Calculated properties

According to DFT (PBE), Ir4Pt2NiPdSi8 (Cm) (remark: doubtful: it includes the strain energy of another functional's geometry) has an energy relative to the composition-weighted average of Ir2PtPdSi4 and Ir2PtNiSi4 in their Pm forms of 0.996 meV per atom.